{"compound": "perovskite SrHfO3 with 6 Sn for Hf in 8 formula units", "system": "one quasi-random cell, stress-free", "method": "LDA", "remark": "not checked against measurements", "energy relative to 0.25 perovskite SrHfO3 + 0.75 perovskite SrSnO3 [meV per formula unit]": -27.2}